| Formula | Symmetry | System | Theory | Remark | Result |
|---|---|---|---|---|---|
| (11-20)-oriented CuSnSb surface | P3m1, trigonal | film thickness 6.1 Å | DFT (r2SCAN) | doubtful | density of states within about 0.2 eV of the Fermi level 0.348 states/eV per atom |
| SrRu$_{2}$O$_{6}$ | P-31m, trigonal | P$_{O}$ defect, sublattice concentration 1/18 | DFT-LDA | doubtful: it includes the strain energy of another functional's geometry | substitution energy 2.69 eV |
| Mg$_{2}$NbIn | P4/mmm, tetragonal | Mg$_{In}$ (q = 0) defect, 32-site supercell | vdW-DF2 | - | density of states within about 0.4 eV of the Fermi level 0.451 states/eV per atom |
| rhombohedral barium titanate | R3m, rhombohedral | - | mBJ | doubtful | hole mass (harmonic mean over directions) 2.034 m_e |
| SnPo | F-43m | (110) surface, 5.1 Å film | DFT (r2SCAN) | - | electron affinity 3.71 eV |
| Pt2Si3 | P63/mmc | Rh substituting for Pt, 25% Rh | DFT (PBEsol) | - | density of states within about 0.4 eV of the Fermi level 0.279 states/eV per atom |
| Zr4NiGa | P4/mcc | - | DFT (PBEsol) | - | volume 18.8 Å³/atom |
| (100)-oriented BaInP surface | Pnma, orthorhombic | film thickness 3.8 Å | r2SCAN+SOC | - | calculated band gap 0.55 eV |
| (100)-oriented AgCd$_{2}$AlO$_{4}$ surface | I-42m, tetragonal | film thickness 10.1 Å | DFT (r2SCAN) | - | surface energy 1.32 J/m2 |
| Y$_{3}$Pd$_{2}$Al$_{7}$ | R-3m, rhombohedral | - | hybrid DFT (HSE06) | - | density of states within about 0.4 eV of the Fermi level 0.387 states/eV per atom; shear modulus (Hill average) 65.55 GPa; Young's modulus (Hill average) 160.6 GPa; elastic constant C11 178.4 GPa; elastic constant C12 48.61 GPa; elastic constant C13 55.88 GPa |
| Ba$_{4}$AlInSn$_{2}$As$_{2}$ | Pm, monoclinic | - | DFT (r2SCAN) | - | bulk modulus 28 GPa |
| orthorhombic ZnSiN2 | Pna21 | Mg substituting for Zn, 1 in 8 | DFT (r2SCAN) | - | calculated widest gap near the Fermi level 3.908 eV; calculated gap between filled and empty levels 3.908 eV |
| HfZr$_{2}$Cu | P4/mmm, tetragonal | - | DFT (PBEsol) | - | bulk modulus 116 GPa |
| ScSbTe3 | Pnma | Y substituting for Sc, 25% Y | DFT (r2SCAN) | - | lattice constant a 10.76 Å; lattice constant b 4.255 Å; lattice constant c 15.05 Å; mean distance from the doped site to its 6 nearest neighbours 3.070 Å; change in volume per atom 2.261 % |
| BaSr$_{5}$ZrO$_{8}$ | Immm, orthorhombic | - | DFT (r2SCAN) | - | mean electron mass 0.61 m_e |
| hcp ruthenium | P6$_{3}$/mmc, hexagonal | Lu$_{Ru}$ defect, sublattice concentration 1/36 | DFT (PBEsol) | - | density of states within about 0.4 eV of the Fermi level 0.844 states/eV per atom |